Calculated properties

formula & space group & method & reciprocal of the direction-averaged inverse hole effective mass [m_e] & Voigt–Reuss–Hill shear modulus [GPa] & Young's modulus (Voigt–Reuss–Hill average) [GPa] & elastic stiffness c11 [GPa] & elastic stiffness c12 [GPa] \\
\hline
TiSi3C4 & R3m & GFN1-xTB (tight binding) & 1.169 & 92.58 & 239.0 & 365.9 & 130.0 \\